When a W dopant on a Ti site (site 1 of 2) in Ti4TaNb3Ru8 [R-3m] (25% W-doped) is calculated with r2SCAN, the lattice constant a is 4.396 Å, the lattice constant c is 43.51 Å, the mean distance from the doped site to its 8 nearest neighbours is 2.805 Å and the change in volume per atom is 0.444 %.
We ran r2SCAN on the (110) surface of FeF2 [C2/m] (6.5 Å film) (remark: not the ground state) and found that its magnetic moment is 1.33 μB per atom.
We ran HSE06 on CsHO [Cmc21] and found that its volume is 19.4 Å³ per atom.
We ran r2SCAN+D3(BJ) on PdTa2S4Se2 [C2/m] and found that its density of states within about 0.4 eV of the Fermi level is 0.138 states/eV per atom.
We ran HSE06 on the (001) surface of ScAu3 [Pmmn] (5.0 Å film) and found that its computed band gap is 0.00 eV.
When Zr2CoNiGe2 [P-4m2] is calculated with AM05, the magnetic moment is 0.07 μB per atom.
We ran HISS on a (100)-oriented surface of Cd3Hg2S4Se [I-4m2] (6.3 Å thick film) (remark: doubtful: it includes the strain energy of another functional's geometry) and found that its surface energy is 0.38 J/m².
When a neutral Ru vacancy in ScZrRuGa [P4mm] (32-atom cell, from the pure elements) is calculated with r2SCAN, the formation energy is 1.87 eV.